| formula | symmetry | theory | E_surf [J/m^2] |
|---|---|---|---|
| hexagonal Cd1 Pb3 Zr5 (0001) surface | #193 | DFT (r2SCAN) | 1.4 |